Calculated properties

Crystal; Space group; Functional; Bulk elastic modulus [GPa]
tetragonal AlIn₂Zr₃; No. 123; r2SCAN meta-GGA; 103
rhombohedral ZnIn₂S₄ (indium zinc sulfide); No. 160; r²SCAN+rVV10; 52
cubic HfNiO₆Sr₂; No. 225; r²SCAN+U; 180
monoclinic HfN₆Sc₃Zr₂; No. 12; r2SCAN meta-GGA; 239
monoclinic Cr₃MnZr₂; No. 12; r2SCAN meta-GGA; 93
Ca2Rh2GeSi; P4mm; r2SCAN meta-GGA; 75
rhombohedral CHfTiZn; No. 160; r2SCAN meta-GGA; 129
hexagonal CsLuS₂; No. 194; r²SCAN+rVV10; 50